First-principles data

| compound | symmetry | case | theory | remark | result |
|---|---|---|---|---|---|
| step AlCl2(ad) + [Ni(tmeda)Cl2](ad) → AlCl3(ad) + [Ni(tmeda)Cl](ad) at the Al/Ni-terminated (110) face of NiAl | - | tmeda: tetramethylethylenediamine | rev-vdW-DF2 | this method missed its lab check; the saddle is only one stage's, and another may be higher; a lower minimum lies just before the saddle; DFT didn't follow the whole path | E$_{TS}$ − E$_{IS}$, with the reactants adsorbed separately as the initial state 0.23 eV |
| pristine amorphous Al$_2$O$_3$ | - | reaction O-[C4H12NSi]* + MoO2Cl2 → O-MoOCl2(O[C4H12NSi])* at a full inhibitor layer of (dimethylamino)trimethylsilane (bound by SiMe3(NMe2) → SiC4H12N* + CH3*; 0.9 per nm²), 1.11 nm² cell | r²SCAN+rVV10 | an unconfirmed saddle; one patch of a glass that a learned potential made | transition-state Bader charge of the reacting Si atom 3.05 e; transition-state Bader charge of the reacting Mo atom 2.60 e |
| gaseous Rh(CO)(PH3) | - | name: carbonyl(phosphine)rhodium | ωB97X-D3(BJ) | - | Hirshfeld charge of the rhodium atom -0.04 e; q$_{Hirshfeld}$(CO) -0.10 e; sum of Hirshfeld atomic charges over the phosphine ligand 0.13 e; Hirshfeld ρ$_s$(Rh) 1.02; Hirshfeld spin population on the carbonyl ligand -0.02; Hirshfeld spin population on the PH₃ ligand 0.00 |
| amorphous In-Zn oxide (In:Zn = 1:3) | - | O atom (of a hydroxyl; neighbours Zn at 1.96 Å (which has 4 O), Zn at 2.10 Å (5 O), Zn at 2.13 Å (4 O); H at 0.981 Å; 0.98 Å from the defect) at interstitial H (charge +1; as a hydroxyl; nearest metals Zn at 2.5 Å, Zn at 2.5 Å, Zn at 2.6 Å, Zn at 2.6 Å and Zn at 2.6 Å) | LAK with a full core hole on r²SCAN geometries | such values missed their lab check; a learned potential made the glass; includes a lasting rearrangement of the glass | shift in the O K-edge absorption threshold with respect to the same atom without the defect 2.08 eV; shift in the center of gravity of the O K-edge absorption relative to the same atom without the defect 0.98 eV |
| bare Pnma-NiSi(010) (shortest cell edge along b) | - | C atom (in CH3; bonded to 3 H, and to Si of the surface) of reacted AlMeCl2 (split into AlCl2 (on Ni and Si) and CH3 (on Si)), coverage 0.89 per nm² | r²SCAN+rVV10 | the thin slab distorts; the surface is metastable, as it has a lower form; other products may be lower | carbon–hydrogen bond length 1.09 angstrom; bond length between adsorbate C and surface Si 1.89 angstrom; height relative to the topmost heavy atom of the surface before adsorption 1.9 angstrom |
| amorphous SiO$_2$ surface bearing 4.1 OH groups per nm² | - | reaction O-H* + Ru(tmm)(CO)3 → O-Ru(CO)3(tmm·H)* (Ru(tmm)(CO)3 = tricarbonyl(trimethylenemethane)ruthenium) at a full inhibitor layer of (3-aminopropyl)triethoxysilane (bound by APTES + H* → SiC7H18NO2* + C2H6O; 1.4 per nm²), 1.45 nm² cell | r²SCAN+rVV10 | an unconfirmed saddle; one patch of a glass that a learned potential made; the slab has a lower form | r‡(H–C) for the reacting atoms 1.22 angstrom; r‡(Ru–O) for the reacting atoms 3.19 angstrom; r‡(O–H) for the reacting atoms 1.62 angstrom; r‡(Ru–C) for the reacting atoms 2.41 angstrom |
| an isolated pair of neutral P and Bi atoms | - | lowest electronic state found, spin-unrestricted | scalar-relativistic r²SCAN | - | N↑ − N↓ at 0.3 Å separation 2; N↑ − N↓ at 0.35 Å separation 2; N↑ − N↓ at 0.4 Å separation 2; N↑ − N↓ at 0.45 Å separation 4; N↑ − N↓ at 0.6 Å separation 2; N↑ − N↓ at 0.7 Å separation 0.00 |
| monoclinic HfO$_2$ | - | interstitial helium diffusion, path: the lowest for long-range travel within one plane, charge 0 | HSE06 | not checked against measurements | minimum eigenvalue of ΔP$_{ij}$ = P$_{ij}$(saddle) − ⟨P$_{ij}$(ground state)⟩, averaged over orientations, P being the elastic dipole tensor (positive for expansion) 1.1 eV; intermediate principal value of the saddle-point elastic dipole tensor relative to the orientation-averaged ground state (positive = expansive) 7.6 eV; max. principal value of the migration dipole tensor, transition state minus orientational average of the ground state (> 0 for expansion) 10.4 eV |
| diamond cubic Si | Fd-3m | C on Si's site next to interstitial Co, charge 0, C2v symmetry, local vibrational mode: the 3rd highest of 3 found about its light atoms | HSE06 at r²SCAN's lattice | further local modes may be missing | vibrational wavenumber in the harmonic approximation using a cell with 64 sites and a single k point 618 1/cm |
| Au | Fm-3m | H migration by the interstitial mechanism, path: the lowest for long-range travel | RPBE | the same calculation in PBEsol missed its lab check | minimum eigenvalue of ΔP$_{ij}$ = P$_{ij}$(saddle) − ⟨P$_{ij}$(ground state)⟩, averaged over orientations, P being the elastic dipole tensor (positive for expansion) -0.6 eV; intermediate principal value of the saddle-point elastic dipole tensor relative to the orientation-averaged ground state (positive = expansive) -0.3 eV; max. principal value of the migration dipole tensor, transition state minus orientational average of the ground state (> 0 for expansion) -0.1 eV |
| the gas-phase reaction GaEt3(NMe3) → GaEt3 + NMe3 | - | - | CCSD(T)//PBE0-D3(BJ) | - | bond dissociation enthalpy at 298 K 90.7 kJ/mol |
| amorphous 3:2:1 indium-gallium-zinc oxide | - | O atom (bonded to 1 In, 1 Ga and 1 Zn; 2.85 Å from the defect) at interstitial H (charge -1; as a hydroxyl; nearest metals Zn at 2.3 Å, In at 2.5 Å, Ga at 2.6 Å, In at 2.8 Å and In at 3.4 Å) | HSE06 on r²SCAN geometries | such values missed their lab check; a learned potential made the glass; it may ionize in a larger cell; metals trap two of the electrons, and in HSE06 such forms are almost never as stable as charge +1 | C_Q (e²qQ/h) of ¹⁷O 4.39 MHz |
| shorted ferroelectric capacitor with P4mm PbTiO$_3$(001) meeting the terminal Ir plane of IrAl(001) at both interfaces | - | 17 cation planes thick, ending in TiO2, CsCl-type IrAl strained to fit the film, abrupt single-domain model, planes counted from the interface that the polarization points away from | r²SCAN+rVV10 | not checked against measurements; the electrode is strained by up to 8.3% | g(E$_F$) for cation layer 7 1.6e-05 per eV per cation; g(E$_F$) for cation layer 8 1.2e-05 per eV per cation; g(E$_F$) for cation layer 9 0.00014 per eV per cation; g(E$_F$) for cation layer 10 0.00010 per eV per cation; g(E$_F$) for cation layer 11 0.0055 per eV per cation; g(E$_F$) for cation layer 12 0.00074 per eV per cation |
| gas-phase reaction SiMe3(NEt2) → SiHMe3 + EtN=CHMe | - | - | CCSD(T)//PBE0-D3(BJ) | not checked against measurements | one-step enthalpic barrier at 298 K 335.1 kJ/mol |
| the gas-phase dissociative ionization e⁻ + InMeBr2 → InBr2 + CH3⁺ + 2 e⁻ | - | - | r²SCAN-D4//ωB97X-D3(BJ) | not checked against measurements | thermochemical threshold at 0 K 12.48 eV |
| CaTiO$_3$ (perovskite) with vacancy concentrations of 1/8 V_Ti and 2/8 V_O per formula unit | - | lowest arrangement found, stress-free, space group P1, pseudocubic axes a ≤ b ≤ c | r²SCAN+rVV10 | this method missed its lab check; the cell is polar, so this may be a frozen ferroelectric's response | soft-mode frequency along the a axis 89 1/cm; soft-mode wavenumber along b 129 1/cm; ω$_{soft}$ (E ∥ c) 75 1/cm; Δε$_{soft}$/ε$_{ion}$ along a 0.15; relative weight of the soft mode in the phonon part of the permittivity (E ∥ b) 0.21; Δε$_{soft}$/ε$_{ion}$ along c 0.26 |